crystal & space group & system & theory & remark & result & experiment \\
\hline
InCrS3 & - & neutral Cr_In in a sheet, 20 atoms per supercell & PBEsol & doubtful & ionization energy 5.76 eV & - \\
Ba3WO5Cl2 & #11 & neutral Vac_W, 44-atom cell, chemical potentials of the pure elements & PBEsol & doubtful: the cell isn't fully relaxed & defect formation energy 13.21 eV & - \\
rhombohedral Bi2Te3 & R-3m & sheet, 2 layers & HSE06 & - & calculated smallest direct gap 1.033 eV & bulk Bi2Te3 (R-3m): smallest direct gap 0.18 eV \\
RbKCl2F12 & #148 & - & LDA & doubtful: it includes the strain energy of another functional's geometry & energy of mixing from KClF6 and RbClF6 in the R-3 structure 1.159 meV/atom & - \\
LaFe4Al8 & I4/mmm & - & HSE06 & - & density of states within about 0.4 eV of the Fermi level 0.305 states/eV per atom; spin polarisation near the Fermi level -25.74 %; largest spin moment on one atom 2.766 μB & - \\
LaTiIr2Ga & #119 & - & optB88-vdW & - & density of states within about 0.2 eV of the Fermi level 0.847 states/eV per atom & - \\
LaSc2In3 & #123 & Mn_Sc, on 1 of 8 sublattice sites & r²SCAN & doubtful & substitution energy 0.95 eV & - \\
AgCd2GaS4 & Pmn21 & Bi substituting for S (site 3 of 3), 1 in 16 & HISS & doubtful: differences from other cells or methods may come from unequal k-meshes, smearings or other settings & largest spin moment on one atom 0.275 μB & - \\
potassium trifluorostannate(II) & #148 & (10-11) face, 10.7 Å thick & r²SCAN & - & ionization energy 5.24 eV & - \\
ordered Fe3Si0.25Ge0.75 & #221 & - & PBEsol & - & net moment 1.26 μB/atom & - \\
ordered SnS1.5Te0.5 & #156 & neutral Vac_S (site 5 of 6), 48-atom cell, chemical potentials of the pure elements & vdW-DF2 & doubtful: it includes the strain energy of another functional's geometry & defect formation energy 1.02 eV & - \\
Ti4SnTe8 & #119 & - & TM & - & density of states within about 0.4 eV of the Fermi level 0.627 states/eV per atom; spin polarisation near the Fermi level 57.80 %; largest spin moment on one atom 0.704 μB & - \\
NiAs-type titanium monoselenide & #194 & Pt_Ti, on 1 of 18 sublattice sites & r²SCAN & - & lattice constant a 3.501 Å; lattice constant c 6.592 Å; mean distance from the doped site to its 6 nearest neighbours 2.634 Å; change in volume per atom 2.004 % & - \\
NiAs-type titanium(II) sulfide & - & C_S, on 1 of 18 sublattice sites & r²SCAN+SOC & - & substitution energy 2.48 eV & - \\
Hf4ZnN2S & P-6m2 & O substituting for N, 1 in 8 & HSE06 & doubtful: it includes the strain energy of another functional's geometry & substitution energy -0.42 eV & - \\
ordered InP0.75Sb0.25 & #25 & - & HSE06 & - & calculated widest gap near the Fermi level 0.568 eV; calculated gap between filled and empty levels 0.568 eV & - \\
LaHBr2 & #194 & freestanding sheet, 1-layer & LDA & - & electron affinity 3.51 eV & - \\
Rb2MgSnTe4 & I-42m & - & LDA & - & energy of formation -0.76 eV/atom & - \\
ZnCN2 & R-3m & neutral F interstitial, 32-atom cell & r²SCAN & doubtful & net spin moment of the cell 1 μB; largest spin moment on one atom 0.255 μB & - \\
CaIrO3 & Cmcm & Se substituting for O (4-fold site), 1 in 18 & HSE03 & - & density of states within about 0.4 eV of the Fermi level 0.301 states/eV per atom & - \\
Ca3Ag2Zn & #123 & (110) face, 5.1 Å thick & PBEsol & - & density of states within about 0.2 eV of the Fermi level 0.846 states/eV per atom & - \\
Zn3SSeTe & Pm & neutral Se vacancy (site 1 of 2), 24-atom cell & r²SCAN & - & calculated widest gap near the Fermi level 1.063 eV; calculated gap between filled and empty levels 1.063 eV & - \\
TiHf2NbO8 & #1 & neutral Vac_O (site 3 of 4), 36-atom cell, chemical potentials of the pure elements & r²SCAN & doubtful: it includes the strain energy of another functional's geometry & defect formation energy 5.94 eV & - \\
Y2In3Al3N8 & P-4 & neutral Y vacancy (site 2 of 2), 32-atom cell & PBEsol & - & net spin moment of the cell 3 μB; largest spin moment on one atom 0.510 μB & - \\
Pt3Au2 & #166 & (0001) face, 11.6 Å thick & PBEsol & - & surface energy 1.68 J/m2 & - \\
LaAuO3 & P21/m & (100) surface, 11.4 Å film & r²SCAN+rVV10 & - & calculated smallest direct gap 2.021 eV & - \\
RuRh3 & I4/mmm & (100) surface, 5.7 Å film & PET-OMat-S (machine-learned potential) & - & surface energy 2.63 J/m2 & - \\
Sr2Pd & #140 & (100) face, 14.9 Å thick & vdW-DF-cx & - & work function 2.50 eV & - \\
BaCo2Ga5 & #71 & (010) face, 6.9 Å thick & HSE06 & - & calculated band gap 0.00 eV & - \\
TaPd2Zn & #123 & - & PBEsol+DMFT & - & largest lasting moment of a d shell in the paramagnet 0.000 μB; largest instantaneous moment of a d shell 0.680 μB; mass enhancement of the quasiparticles 1.010 & - \\
ScAl5N6 & P31m & (10-10) surface, 9.6 Å film & HSE06 & - & calculated band gap 4.19 eV & - \\
ZrPtGe & #186 & (11-20) face, 4.3 Å thick & r²SCAN+SOC & - & surface energy 1.73 J/m2 & - \\